formula	symmetry	case	method	result
rhombohedral PdGeF6	R-3m, rhombohedral	-	DFT (PBEsol)	average nearest-neighbor distance ⟨dNN⟩ 1.967 Å
hexagonal rubidium cadmium phosphide (RbCdP)	P63/mmc, hexagonal	cell parameters taken from KCdP	DFT (r2SCAN)	average nearest-neighbor distance ⟨dNN⟩ 2.877 Å; average Rb-site bond length (12 nearest neighbors) 3.553 Å
monoclinic HgGa2S2Se2	C2, monoclinic	+4.5% [100]/[010] shear strain	DFT (r2SCAN)	average nearest-neighbor distance ⟨dNN⟩ 2.366 Å; shortest Se–X distance (X in the first shell) 2.398 Å; first-shell Se bond distance (max.) 2.668 Å
trigonal ordered Mg0.5Cd0.5S0.5Se0.5	P3m1, trigonal	(0001) plane strained biaxially by -1.5%, remaining dimensions unchanged	DFT (r2SCAN)	average nearest-neighbor distance ⟨dNN⟩ 2.504 Å; shortest Se–X distance (X in the first shell) 2.555 Å; first-shell Se bond distance (max.) 2.599 Å
Zr6CN5	R32	on the lattice of Nb6CN5	DFT (r2SCAN)	average nearest-neighbor distance ⟨dNN⟩ 2.232 Å; average Zr-site bond length (6 nearest neighbors) 2.235 Å
orthorhombic ordered InP0.2As0.4Sb0.4	Imm2, orthorhombic	+2.4% [100]/[001] shear strain	DFT (r2SCAN)	average nearest-neighbor distance ⟨dNN⟩ 2.648 Å; shortest In–X distance (X in the first shell) 2.573 Å; first-shell In bond distance (max.) 2.828 Å
B1 potassium fluoride	-	(111) plane strained biaxially by +1.6%, remaining dimensions unchanged	hybrid DFT (HSE06)	average nearest-neighbor distance ⟨dNN⟩ 2.718 Å; shortest F–X distance (X in the first shell) 2.718 Å; first-shell F bond distance (max.) 2.718 Å
Ga3AlN2Sb2	Cmm2	on the lattice of Ga3AlN2As2	DFT (r2SCAN)	average nearest-neighbor distance ⟨dNN⟩ 2.077 Å; average Sb-site bond length (4 nearest neighbors) 2.486 Å
tetragonal BeCuAgGeS4	I-4, tetragonal	cell parameters taken from BeCuAgGeSe4	DFT (r2SCAN)	average nearest-neighbor distance ⟨dNN⟩ 2.360 Å; average S-site bond length (4 nearest neighbors) 2.426 Å
orthorhombic silver tetrafluoroborate (AgBF4)	Cmcm, orthorhombic	cell parameters taken from NaBF4	hybrid DFT (HSE06)	average nearest-neighbor distance ⟨dNN⟩ 1.564 Å; average Ag-site bond length (8 nearest neighbors) 2.505 Å
tetragonal lead mercury zinc sulfide (Pb2Hg2ZnS5)	I-4m2, tetragonal	cell parameters taken from Cd2Hg2ZnS5	DFT (r2SCAN)	average nearest-neighbor distance ⟨dNN⟩ 2.477 Å; average Pb-site bond length (4 nearest neighbors) 2.702 Å
hexagonal vanadium diboride	-	+3% [0001]/[1-100] shear strain	DFT (r2SCAN)	average nearest-neighbor distance ⟨dNN⟩ 1.901 Å; shortest V–X distance (X in the first shell) 2.256 Å; first-shell V bond distance (max.) 2.324 Å
monoclinic barium tin oxide (BaSn2O3)	C2/c, monoclinic	+2.25% [001]/[010] shear strain	DFT (r2SCAN)	average nearest-neighbor distance ⟨dNN⟩ 2.160 Å; shortest Ba–X distance (X in the first shell) 2.623 Å; first-shell Ba bond distance (max.) 2.717 Å
Rb2AgNbO4	I-42m	on the lattice of Rb2KNbO4	DFT (PBEsol)	average nearest-neighbor distance ⟨dNN⟩ 2.189 Å; average Ag-site bond length (4 nearest neighbors) 2.640 Å
trigonal CsAgSeF6	P312, trigonal	cell parameters taken from CsKSeF6	DFT (r2SCAN)	average nearest-neighbor distance ⟨dNN⟩ 2.148 Å; average Ag-site bond length (6 nearest neighbors) 2.536 Å
Ag2Al2SSe3	C2	+3.6% uniaxial strain along [100], other dimensions held	DFT (r2SCAN)	average nearest-neighbor distance ⟨dNN⟩ 2.413 Å; shortest S–X distance (X in the first shell) 2.299 Å; first-shell S bond distance (max.) 2.588 Å